DFT results

Ge(OH)₃-SnH₃ cluster model of GeSn at the third transition state of germanium–tin bond scission by HF₂⁻ in water, 3 further explicit waters, etchant at 1 mol/L, associative path; at this point: Ge-F forms and H transfer by B3LYP-D4/C-PCM => Ge-Sn distance (bond to the leaving group) 4.540 Å, magnitude of the imaginary frequency 167 cm-1, Ge-F distance (forming bond) 2.394 Å, angle between the forming bond and the bond to the leaving group 63 degrees